compound; symmetry; case; method; remark; result
ordered In0.75Ga0.25As0.25P0.25Sb0.5; Cm; -1.5% biaxial (001) strain at constant perpendicular cell length; PET-OMAD-S (machine-learned potential); -; lowest optical phonon at the zone centre (negative if imaginary) 30.46 cm⁻¹
gamma-CMo; P-6m2; biaxial ε∥ = +3%, (10-10) plane; PET-OMAD-S (machine-learned potential); -; volume 10.6 Å³ per atom
NbOsAs; F-43m; -; revTPSS; doubtful: the gap is so narrow that the bands may be inverted; mean electron effective mass 0.28 electron masses
NiRu5; P4/mmm; -; PET-OMat-S (machine-learned potential); -; bulk modulus 267 GPa
AlMgZn; Cmcm; -; PET-OMAD-S (machine-learned potential); -; lowest optical phonon at the zone centre (negative if imaginary) 81.71 cm⁻¹
MnO3Si; R-3; -; PBEsol+DMFT; -; "largest lasting moment of a d shell in the paramagnet 4.844 μB; largest instantaneous moment of a d shell 4.859 μB"
Cu2NbZn3; P4/mmm; -; PET-OMat-S (machine-learned potential); -; volume 14.1 Å³ per atom
AgNPtSr2; P4/mmm; -; r²SCAN; doubtful; "Drude plasma energy (mean over directions) 3.862 eV; Drude plasma energy (along c) 4.941 eV"
SnPbGe2; Pmc21; -0.8% biaxial strain in the (001) plane; r2SCAN+rVV10; -; calculated band gap 0.00 eV
Mg2PtZn; P63/mmc; -; SevenNet-0 (machine-learned potential); -; "elastic constant C44 24.19 GPa; Poisson's ratio (Hill average) 0.364; longitudinal speed of sound in a polycrystal 4.155 km/s; transverse speed of sound in a polycrystal 1.923 km/s; elastic Debye temperature 246.5 K"
BeZnS2; P-4m2; +3% uniaxial strain along [001]; r²SCAN; -; calculated smallest direct gap 3.759 eV
AsBaPd; P-6m2; cell parameters taken from LiBaAs; PBEsol; -; "mean distance to the nearest neighbour 2.869 Å; mean distance from the Pd site to its 3 nearest neighbours 2.587 Å"
AlMoV2; Ama2; -; PBEsol; doubtful; resistivity at 300 K 166.7 μΩ cm
BeS4SeZn4; Imm2; -; PBEsol; -; formation energy -0.82 eV per atom
Al3PSb2; P3m1; -; PBEsol; -; lowest optical phonon at the zone centre (negative if imaginary) 33.13 cm⁻¹
Mg3Sc; P63/mmc; -; r²SCAN; -; "resistivity from phonons at 300 K (in the basal plane) 19.78 μΩ cm; resistivity from phonons at 300 K (along c) 20.90 μΩ cm; electron-phonon coupling constant λ 0.308; electrons' mean free path at 300 K 6.750 nm"